Computed values

Pb on Se's site in free-standing monolayer 2H-WSe2 | r²SCAN+rVV10 | equilibrium charge state at midgap: 0.00 e
free-standing 2H-WS2 monolayer with an adsorbed Li atom | r²SCAN+rVV10 | equilibrium charge state at midgap: 1 e